{"compound": "isolated Na atom on unsupported graphene with a divacancy whose rim has 4 C sites occupied by O", "system": "at its landing site", "method": "r2SCAN+rVV10", "Bader charge of Na [e]": 0.92, "shortest Na-O distance [Å]": 2.26}